The band of the O-C stretch of CH3 bonded to O (one mode per cell) at the reacting site after the step O-H* + SiMe3(OMe) → O-SiMe2(OMe)* + CH4 on OH-terminated α-cristobalite SiO2(101) with 4.9 single Si-OH groups per nm² (supercell cross-section 1.6 nm²) was studied in DFT (PBEsol) (remark: not checked against measurements; the product may have lower forms), where its I_IR per cell (E ⊥ surface) equals 63 km/mol.